DFT (PBEsol) predicts that tetragonal WSb₂ (No. 140) has a mean atomic volume of 20.6 Å³/atom.
DFT (r2SCAN) gives rhombohedral Y₆MoO₁₂ (No. 148) a mean atomic volume of 13.5 Å³/atom.
r²SCAN+D3(BJ) predicts that rhombohedral ordered TlGaSe₁.₅Te₀.₅ (No. 160) has a mean atomic volume of 29.1 Å³/atom.
MACE-MPA-0 (machine-learned potential) gives rhombohedral LuZnPO (No. 166) (-1.6% uniaxial strain parallel to [11̄00]) a mean atomic volume of 15.9 Å³/atom.